| crystal | system | theory | remark | Mo 3d5/2 core-level binding energy relative to EF (calibrated against one experimental peak) [eV] | Mo 3d5/2 chemical shift referenced to the substrate's own Mo 3d5/2 line [eV] |
|---|---|---|---|---|---|
| Mo(110)-(2×1)-O (θ = 1/2, 3-fold hollow sites) | surface Mo atom (bonded to O and 10 Mo, and to C of the adsorbate; 1.0 Å below the adsorbate-free surface's top heavy atom) beside intact adsorbed Mo(CO)6, adsorbed at an areal density of 0.89/nm² | PBEsol ΔSCF on r²SCAN+rVV10 geometries | its lab check passed, but had no case like this; at best metastable, as a reacted form is lower | 227.97 | 0.08 |